GGA-PBEsol predicts that the band of the bend of SiH bonded to three Si (4 modes per cell) at the reacting site after the step O-H* + MoO2Cl2 → O-MoO2Cl* + HCl on Si(100)-(2×1), with one OH and one H on each dimer, and every OH on the same side of the row (1.2 nm² cell) (remark: the product may have lower forms) has a harmonic wavenumber (intensity-weighted mean) of 578 cm-1.